GaHgIr2 (space group Fm-3m, No. 225) was studied in vdW-DF-cx, where its calculated band gap equals 0.00 eV.